{"compound": "intermetallic BaCo2Al9", "space_group": "P6/mmm, No. 191", "method": "r2SCAN meta-GGA", "Vzz at the Ba nucleus [×10²¹ V/m²]": -0.56, "Ba quadrupolar asymmetry parameter ηQ": 0.00, "Ba NQCC (absolute value) [MHz]": 3.18, "position of the highest-frequency peak in the barium NQR spectrum [MHz]": 1.59, "Vzz at the Co nucleus [×10²¹ V/m²]": -2.77, "Co quadrupolar asymmetry parameter ηQ": 0.00}
{"compound": "cerium chromium boride (CeCrB4)", "space_group": "Pbam, No. 55", "method": "r2SCAN meta-GGA", "Vzz at the Cr nucleus [×10²¹ V/m²]": 1.87, "Cr quadrupolar asymmetry parameter ηQ": 0.75, "Cr NQCC (absolute value) [MHz]": 6.78, "position of the highest-frequency peak in the chromium NQR spectrum [MHz]": 3.69}